Simulation summary

B_S in IrSbS in Pmn2₁ (1 in 8) was studied in LDA, where its energy of substitution equals 3.4 eV.

Zr_In in ordered In₀.₅Al₀.₅N in I4̄2d (1 in 8) was studied in r2SCAN, where its energy of substitution equals -1.9 eV.

Bi_Cd in defect chalcopyrite CdGa₂Se₄ in I4̄ (1 in 5) was studied in MACE-MPA-0+D3(BJ) (machine-learned potential), where its energy of substitution equals 1.2 eV.

Within r2SCAN, Bi_Ge in WGeSi in I4mm (1 in 9) (remark: doubtful: it includes the strain energy of another functional's geometry) is found to have an energy of substitution of 3.3 eV.